Computed values

compound & symmetry & method & result & expt. \\
\hline
Li2TlPS4 & I-42m & r2SCAN shifted to the HSE06 gap & RI at 589 nm (polarization ⊥ c) 2.43; refractive index nc at 589 nm 2.40 & - \\
C6H4N2O2S & P2_1/c & r2SCAN+rVV10 shifted to the HSE06 gap & refractive index n for 589 nm light polarised at 21° to the c axis 1.54; n(589 nm) at 32° from the a axis 1.95; index of refraction along b at a wavelength of 589 nm 2.31 & - \\
C8H7ClN2 & C2/c & r2SCAN+rVV10 shifted to the HSE06 gap & refractive index n for 589 nm light polarised at 31° to the c axis 1.60; index of refraction along b at a wavelength of 589 nm 1.84; n(589 nm) at 20° from the a axis 1.98 & - \\
Ag2NiF4 (silver nickel fluoride) & Pbam & r2SCAN+U shifted to the HSE06 gap & refractive index at 589 nm for light polarized along a 1.77; index of refraction along b at a wavelength of 589 nm 1.80; refractive index nc at 589 nm 1.80 & - \\
RbGeBr2Cl & P4/mmm & r2SCAN+rVV10 shifted to the HSE06 gap & RI at 589 nm (polarization ⊥ c) 2.95; refractive index nc at 589 nm 2.59 & - \\
α-manganese dioxide & - & r2SCAN+U shifted to the HSE06 gap & RI at 589 nm (polarization ⊥ c) 2.55; refractive index nc at 589 nm 2.72 & MnO2 (phase not stated): refractive index 2.25 (at 589 nm); MnO2 (pyrolusite, P42/mnm): refractive index 2.4 (at 589 nm) \\
C10H10AgClN4O4S & P2_12_12 & r2SCAN+rVV10 shifted to the HSE06 gap & refractive index at 589 nm for light polarized along a 1.80; index of refraction along b at a wavelength of 589 nm 1.79; refractive index nc at 589 nm 1.88 & - \\
RbKTi4(PO4)6 & R-3 & r2SCAN shifted to the HSE06 gap & RI at 589 nm (polarization ⊥ c) 1.86; refractive index nc at 589 nm 1.89 & - \\
NaEuCr2O8 (sodium europium chromium oxide) & I-4 & r2SCAN shifted to the HSE06 gap & RI at 589 nm (polarization ⊥ c) 2.41; refractive index nc at 589 nm 2.27 & - \\
EuFe4Cm3O12 & Pm & r2SCAN+U shifted to the HSE06 gap & refractive index at 589 nm for light polarized at 4° to b 2.43; refractive index n for 589 nm light polarised at 28° to the c axis 2.46; n(589 nm) at 28° from the a axis 2.49 & - \\
DyAg(C2O4)(SO4)·H2O & C2/m & r2SCAN+rVV10 shifted to the HSE06 gap & index of refraction along b at a wavelength of 589 nm 1.66; refractive index n for 589 nm light polarised at 18° to the c axis 1.66; n(589 nm) at 44° from the a axis 1.80 & - \\
barium cerium niobate & C2/m & r2SCAN+U shifted to the HSE06 gap & index of refraction along b at a wavelength of 589 nm 2.07; n(589 nm) at 10° from the a axis 2.08; refractive index (589 nm, nearly ⊥ ab plane) 2.10 & - \\
FrSeF6 & R-3m & r2SCAN shifted to the HSE06 gap & RI at 589 nm (polarization ⊥ c) 1.41; refractive index nc at 589 nm 1.47 & - \\
Li2CeSbS4 & Imma & r2SCAN shifted to the HSE06 gap & refractive index at 589 nm for light polarized along a 2.67; index of refraction along b at a wavelength of 589 nm 2.64; refractive index nc at 589 nm 2.62 & - \\
KRuAsO6 & P312 & r2SCAN shifted to the HSE06 gap & RI at 589 nm (polarization ⊥ c) 2.75; refractive index nc at 589 nm 2.15 & - \\
mimetite (Pb5(AsO4)3Cl) & - & r2SCAN shifted to the HSE06 gap with spin–orbit coupling & RI at 589 nm (polarization ⊥ c) 2.17; refractive index nc at 589 nm 2.19 & refractive index 2.14 (mimetite, at 589 nm, in the basal plane), refractive index 2.128 (apatite, at 589 nm, along c) \\
Li4SmDy3S8 (lithium samarium dysprosium sulfide) & R-3m & r2SCAN shifted to the HSE06 gap & RI at 589 nm (polarization ⊥ c) 2.50; refractive index nc at 589 nm 2.38 & - \\
Na3MgIr2O6 & C2/m & r2SCAN shifted to the HSE06 gap & refractive index at 589 nm for light polarized at 14° to b 1.99; refractive index n for 589 nm light polarised at 7° to the c axis 2.03; n(589 nm) at 17° from the a axis 2.81 & - \\
Sr6YFe(BO3)6 & R-3 & r2SCAN+U shifted to the HSE06 gap & RI at 589 nm (polarization ⊥ c) 1.77; refractive index nc at 589 nm 1.78 & - \\
Cs2CeS2Cl2 & I4/mmm & r2SCAN+rVV10 shifted to the HSE06 gap & RI at 589 nm (polarization ⊥ c) 2.23; refractive index nc at 589 nm 1.90 & - \\
Li4Ba3P4 (lithium barium phosphide) & Immm & r2SCAN shifted to the HSE06 gap & refractive index at 589 nm for light polarized along a 3.02; index of refraction along b at a wavelength of 589 nm 3.22; refractive index nc at 589 nm 3.05 & - \\
LiCaMnF6 & C2/c & r2SCAN+U shifted to the HSE06 gap & refractive index n for 589 nm light polarised at 29° to the c axis 1.47; index of refraction along b at a wavelength of 589 nm 1.48; n(589 nm) at 30° from the a axis 1.53 & - \\
Tl3Ce2PuS6 & C2/m & r2SCAN+rVV10 shifted to the HSE06 gap & refractive index (589 nm, nearly ⊥ ab plane) 2.40; n(589 nm) at 5° from the a axis 2.44; index of refraction along b at a wavelength of 589 nm 2.47 & - \\
MgCo(OH)2Cl2 & P3m1 & r2SCAN+U+rVV10 shifted to the HSE06 gap & RI at 589 nm (polarization ⊥ c) 1.79; refractive index nc at 589 nm 1.80 & - \\